| Compound | Symmetry | Case | Method | Remark | Result |
|---|---|---|---|---|---|
| diamond cubic Si | Fd-3m | interstitial W, charge +1, spin 1/2, about C3v symmetry, nucleus: Si with 4 Si at 2.34 to 2.47 Å and 1 W at 2.44 Å, 2.44 Å from the atom with the most spin, mean of 3 alike | DFT-HSE06 | sensitive to the k-mesh | net spin on the atom (in its Voronoi cell) 0.026 electrons; net s spin on the atom (in its PAW sphere) -0.001 electrons; net p spin on the atom (in its PAW sphere) 0.002 electrons; net d spin on the atom (in its PAW sphere) 0.003 electrons |
| TaSi2 | P6222 | interstitial Ni | RPBE on r²SCAN geometries | not checked against measurements | solution energy (against bulk Ni) 1.12 eV |
| suspended 6-cation-layer-thick TiO$_2$ membrane cut parallel to the (001) plane of anatase (I41/amd) | - | 2×2 in-plane cell, uptake of 6 HF per face per 57 Å² | r²SCAN+rVV10 | not checked against measurements; some molecules are loosely bound and turn easily; sensitive to the arrangement of H; the k-mesh can miss a band edge | electron affinity (from the bulk band edge, mean of both faces) 5.32 eV |
| In-Ga-Zn oxide (amorphous, 5:1:6 metal atomic ratio) | - | O atom (bonded to 3 In and 1 Ga; 2.09 Å from the defect) at interstitial H (charge -1; as a hydroxyl; nearest metals Zn at 2.5 Å, In at 2.6 Å, In at 2.6 Å, Ga at 2.7 Å and Zn at 2.9 Å) | LAK on r²SCAN geometries | such values missed their lab check; a learned potential made the glass; it may ionize in a larger cell; metals trap two of the electrons, and in HSE06 such forms are almost never as stable as charge +1; the sign means little, as η is near 1 | quadrupole coupling C_Q of ¹⁷O 1.70 MHz |
| F⁺ fragment ion production via e⁻ + TaF(NH$_2$) → Ta(NH$_2$) + F⁺ + 2e⁻ in the gas phase | - | - | PBE0-D3(BJ)//ωB97X-D3(BJ) | not checked against measurements; a ground state's spin is unsure | thermochemical threshold energy at 0 K 23.87 eV |
| gas-phase dissociative ionization e⁻ + Hf(NEtMe)2 → Hf(NEtMe)⁺ + NEtMe + 2 e⁻ | - | - | ωB97M-V//ωB97X-D3(BJ) | not checked against measurements | thermochemical threshold energy at 0 K 9.59 eV |
| metal-to-metal interface of bcc Mo(110) with an interfacial H dose of 3.6 × 10¹⁴ at/cm² | - | stack given from the bottom upwards, close-packed rows aligned | PBEsol + Landauer transport | the same calculation in r2SCAN missed its lab check on sharp joins of pure metals; an idealized interface | specific resistance 0.0978 fΩ m²; mean electron reflection probability 10.5 %; Landauer conductance per area 1.072 ×10¹⁵ S/m² |
| amorphous HfO2 with 6.7 OH per nm² | - | reaction O-H* + Hf(OtBu)4 → O-Hf(OtBu)3* + tBuOH (Hf(OtBu)4 = tetrakis(tert-butoxo)hafnium) at a full inhibitor layer of acetylacetone (enol) (bound by Hacac + OH* → C5H7O2* + H2O; 3.3 per nm²), 1.19 nm² cell | rev-vdW-DF2//r²SCAN+rVV10 | not checked against measurements; from a constrained structure, not a true saddle; one patch of a glass that a learned potential made | transition-state energy (relative to the separated reactants) 3.58 eV; shift of the transition-state energy by the inhibitor (inhibited less uninhibited surface, each at its best site) 5.09 eV |
| cubic diamond (C) | - | molybdenum interstitial ($\mathrm{Mo_{i}}$) | DFT-HSE06 | a lower state may be missing; this method missed its lab check | highest stable charge 1 e; lowest stable charge -1 e |
| methylated a-SiO$_2$ representing SiOCH, with surface densities of 2.8 nm⁻² for Si-CH$_3$ and 1.4 nm⁻² for OH | - | reaction O-H* + RuCpEt(CO)2 → O-Ru(C5H5)(CO)2* + C2H6 (RuCpEt(CO)2 = dicarbonyl(cyclopentadienyl)(ethyl)ruthenium), 1.45 nm² surface unit cell | r²SCAN+rVV10 | one patch of a glass that a learned potential made; the slab may have a lower form | length of the new Ru-O bond in the product 2.05 Å |
| gas-phase dissociation Mo(iPr)F5 → Mo(iPr)F4 + F | - | - | B2GP-PLYP-D3(BJ)//ωB97X-D3(BJ) | not checked against measurements | bond dissociation energy at 0 K 3.35 eV |
| Cd-doped ZnO (P63mc, 6.25% of Zn sites substituted, 2.6×10²¹ cm⁻³) | - | periodically repeated neutral dopants, lattice constants fixed at the undoped r2SCAN values | DFT-r2SCAN | not checked against measurements | mean linear lattice strain if the cell were freed 0.675 %; lattice strain along c if the cell were freed 0.715 %; lattice strain perpendicular to c if the cell were freed 0.654 %; linear lattice strain per dopant density 2.55 Å³; theoretical change in the band gap from the dopants' lattice strain alone -0.031 eV |
| aqueous-phase reaction between H$_2$O$_2$ and SiF$_3$(SiH$_2$OH) forming H$_2$O and SiF$_3$(OSiH$_2$OH) | - | 1 mol dm⁻³ in pure water, undissociated forms, no explicit solvent | LC-ωPBE-D3(BJ)/SMD//B3LYP-D4 | checked against only a few measurements | Gibbs energy of reaction at 25 °C -559.6 kJ/mol |
| α-Al$_2$O$_3$(0001) with no adsorbates | - | reaction SiMe2(NMe2)2 → SiMe2(NMe2)* + NMe2* (dissociative adsorption), surface cell area 1.37 nm² | r²SCAN+rVV10 | this method missed its lab check on barriers | activation barrier (from the adsorbed state) 0.47 eV; transition-state energy (relative to the separated reactants) -2.03 eV; reverse barrier 0.59 eV |
| a-WC | - | generated by melt quenching | DFT-PBEsol | some light atoms bonded to each other; a learned potential made the glass | shortest distance from C to the nearest C 1.35 Å; shortest distance from C to the nearest W 1.94 Å; shortest distance from W to the nearest W 2.52 Å |
| TiN | Fm-3m | Si on N's site at the coherent twin boundary through the cations on (111) | DFT-r2SCAN | not checked against measurements | segregation energy (on the site nearest the fault plane, negative if bound) -0.821 eV; change in the fault energy per 1% of sites (estimated for a dilute random solution) -23.0 mJ/m² |
| gas-phase dissociative electron attachment e⁻ + MoMeF4 → MoMeF3⁻ + F | - | - | CCSD(T)//ωB97X-D3(BJ) | not checked against measurements | thermochemical threshold energy at 0 K 2.73 eV |
| reaction RuCl(g) → Ru(g) + Cl(g) | - | - | ωB97M-V//ωB97X-D3(BJ) | not checked against measurements; includes a large, rough spin-orbit shift; an atom's spin-orbit lowering may be too small | bond dissociation energy at 0 K 3.94 eV |
| Zn substituting for one Rh atom at a depth of 4.0 Å in Rh(110) | - | - | BEEF-vdW on rescaled rev-vdW-DF2 geometries | the same calculation in rev-vdW-DF2 missed its lab check on pure metals; run without spin, though it may be magnetic | substitution energy (Zn taken from solid Zn, Rh returned to solid Rh) -0.60 eV; segregation energy (from the like site 5.2 Å deep, negative if this site is favored) -0.02 eV |
| gaseous SbBr2(NH2)⁻ | - | doublet, anion of: amidodibromoantimony | ωB97X-D3(BJ) | - | Sb-Br distance (center to ligand) 2.754 Å; Sb-N distance 2.025 Å; Br-Sb-Br angle 168 degrees; smallest Br-Sb-N angle 84 degrees; largest Br-Sb-N angle 85 degrees |
| Si$_{0.5}$Ge$_{0.5}$(100)(2×1) surface with one hydrogen atom bonded to each end of every dimer | - | S atom (in F4S, which has no bond to the surface; bonded to 4 F) of reacted SF6 (split into F4S (with no bond to the surface) and 2 × F (on Si)), adsorbed at an areal density of 0.82/nm² | r²SCAN ΔSCF on r²SCAN+rVV10 geometries | not checked against measurements; one random arrangement of the alloy; other products may be lower | initial-state part of the S 2p3/2 shift (relative to S bonded to 6 F in gaseous SF6) -3.32 eV |
| the reaction CH3C(O)CHCHC(CC)CC* + O* → CH2C(O)CHCHC(CC)CC* + OH* on Ru(10-11) | - | - | optB88-vdW//rev-vdW-DF2 | not checked against measurements | reaction energy (each species adsorbed separately) 0.09 eV |
| gaseous HfMeCl2⁻ | - | singlet, anion of: dichloro(methyl)hafnium | ωB97X-D3(BJ) | - | Hirshfeld charge on the Hf atom 0.04 e; Hirshfeld charge on the methyl ligand -0.34 e; Hirshfeld charge on each Cl atom -0.34 e |
| beta-Si3N4 | P63/m | Ag on Si's site | DD-RSH-CAM | less sure for a partly filled d or f shell | transition level above valence band (-2/-3) 3.76 eV; transition level below conduction band (-2/-3) 3.12 eV |
| 4H-SiC | P6$_3$mc | substitutional tungsten impurity at the silicon site ($\mathrm{W_{Si}}$), Si(k) site, total magnetization 1 μ_B (q = +1) and 2 μ_B (q = 0) | DFT-r2SCAN | such values missed their lab check | relaxation energy (charge +1, from the geometry of charge 0) 0.31 eV; Huang Rhys factor (charge +1, from the geometry of charge 0) 4.3; effective phonon energy (charge +1, along the +1/0 configuration coordinate) 61 meV; relaxation energy (charge 0, from the geometry of charge +1) 0.30 eV; Huang Rhys factor (charge 0, from the geometry of charge +1) 4.2; effective phonon energy (charge 0, along the +1/0 configuration coordinate) 60 meV |
| reaction RhF6* + Si* → RhF5* + SiF* on Si-terminated MnP-type RhSi(011) (axes b < a < c) | - | - | harmonic transition-state theory on RPBE//rev-vdW-DF2 | the path may rise further; a lower minimum lies just before the saddle; only an estimate, as no saddle converged | log10 of the forward rate constant in s⁻¹ (200 °C, per site at unit coverages) 11.6; log10 of the forward rate constant in s⁻¹ (300 °C, per site at unit coverages) 11.8; log10 of the forward rate constant in s⁻¹ (400 °C, per site at unit coverages) 11.9 |
| amorphous InGaZnO$_4$ generated with a cooling rate of 270 K/ps | - | O atom (bonded to 3 In and 1 Ga; 3.85 Å from the defect) at an O vacancy holding one H (charge -1; as H on metal; the missing O was bonded to 1 In, 1 Ga and 2 Zn; nearest metals Zn at 1.8 Å, In at 2.0 Å, Ga at 2.2 Å, Zn at 2.3 Å and In at 3.4 Å) | LAK on r²SCAN geometries | such values missed their lab check; a learned potential made the glass; it may ionize in a larger cell; metals trap two of the electrons, and in HSE06 such forms are almost never as stable as charge +1; includes a lasting rearrangement of the glass; the sign means little, as η is near 1 | quadrupole coupling C_Q of ¹⁷O 2.68 MHz |
| the gas-phase protolysis SiBr4 + N2H4 → SiBr3NHNH2 + HBr | - | - | ωB97X-D3(BJ) | - | Si-N distance (new bond in the first product) 1.68 Å; Si-N Mayer bond order (new bond in the first product) 1.41; Hirshfeld charge on the Si in the first product 0.32 e; H-Br distance (new bond in the second product) 1.42 Å; H-Br Mayer bond order (new bond in the second product) 0.99 |
| In-Ga-Zn oxide (amorphous, 3:1:1 metal atomic ratio) | - | Ga atom (bonded to 4 O; 3.53 Å from the defect) at an O vacancy holding one H (charge -1; as H on metal; the missing O was bonded to 3 In; nearest metals In at 1.8 Å, In at 1.9 Å, In at 2.1 Å, Ga at 3.5 Å and In at 3.7 Å) | DFT-r2SCAN | not checked against measurements; a learned potential made the glass; it may ionize in a larger cell; metals trap two of the electrons, and in HSE06 such forms are almost never as stable as charge +1; without the cell's charged background, about 0.2 eV higher per unit of positive charge; with the core hole its sign may differ | initial-state Ga 1s binding-energy shift (relative to its element's mean in the defect-free film) 0.11 eV; initial-state Ga 1s binding-energy shift (relative to the same atom without the defect) -0.01 eV |
| In-Zn-O in the amorphous phase (In:Zn at. ratio 2:1) | - | O atom (bonded to 3 In; 1.54 Å from the defect) at interstitial H (charge +1; as a hydroxyl; nearest metals Zn at 2.3 Å, In at 2.6 Å, In at 2.7 Å, In at 2.8 Å and In at 2.8 Å) | HSE06 on r²SCAN geometries | such values missed their lab check; a learned potential made the glass; the sign means little, as η is near 1 | quadrupole coupling C_Q of ¹⁷O 3.10 MHz |
| formation of RuO$_2$(NH$_2$O)(OH) from RuO$_4$ and NH$_3$ via gas-phase addition | - | - | ωB97X-D3(BJ) | - | reaction entropy at 298 K and 1 bar -120.3 J/(mol K); zero-point contribution to the reaction enthalpy 11.3 kJ/mol |
| Ge(110) surface covered with adsorbed hydrogen | - | reaction SiCl4(g) + H* → SiCl3* + HCl(g) (exchange with a surface group; the two bonds swap partners) at a surface Ge atom, surface cell area 1.36 nm² | rev-vdW-DF2//r²SCAN+rVV10 | not checked against measurements | adsorption energy before reaction (negative if bound) -0.29 eV; reaction energy (from the separated reactants to the separated products) 0.46 eV |